Calculated properties

| compound | symmetry | functional | formation energy per atom [eV/atom] |
|---|---|---|---|
| SnGe | P3m1 | PET-OMat-S (machine-learned potential) | 0.07 |
| Pb₄SSe₃ | P4/mmm | PET-OMAD-S (machine-learned potential) | -0.53 |
| TiReFeIr | P4mm | LDA | -0.15 |
| WMo3Se5Te3 | P3m1 | rev-vdW-DF2 | -0.46 |